Computed values

zirconium platinum arsenide (ZrPt5As) (P4/mmm, #123)
functional: PBEsol
elastic stiffness constant C33: 263.3 GPa
elastic stiffness constant C44: 47.96 GPa
Poisson's ratio (Voigt–Reuss–Hill average): 0.382
longitudinal wave velocity of the polycrystalline aggregate: 4.155 km/s
polycrystalline transverse sound velocity: 1.816 km/s
Debye temperature derived from elastic moduli: 240.5 K

half-Heusler MgPtSb
functional: r2SCAN+rVV10
mean density of states in a window of roughly ±0.4 eV centred on EF: 0.408 states/eV per atom

rubidium potassium sulfide (RbK3S2) (P-4m2, #115)
functional: GAM
electron band mass: 0.36 m₀

calcium zirconium phosphide (CaZrP2) (R-3m, #166)
functional: PBEsol
formation energy: -1.3 eV atom⁻¹